{"formula": "single W atom adsorbed on a free-standing 2H-WS2 monolayer at +2% biaxial strain", "xc": "DFT-HSE06", "remark": "the same atoms are lower as another defect; not checked against measurements", "neutral defect formation energy referenced to bcc W [eV]": 6.08, "E_form of the neutral defect, W-rich [eV]": 6.08, "E_form of the neutral defect, S-rich [eV]": 8.78}
{"formula": "pair of substitutional O atoms on adjacent top and bottom Se sites in freestanding monolayer 2H-WSe2", "xc": "r2SCAN+rVV10", "remark": "a lower bound, as the guest's own compounds aren't counted; not checked against measurements", "E^f(q = 0) at the W-rich limit, O chemical potential set by gaseous O2 [eV]": -5.37, "E^f(q = 0) at the Se-rich limit, O chemical potential set by gaseous O2 [eV]": -3.75}